Formula; System; Method; Remark; Surface formation energy [J/m²]
clinocervantite (O₂Sb); (001) facet, 3.9 Å thick layer; DFT (r2SCAN); doubtful: it includes the strain energy of another functional's geometry; 1.06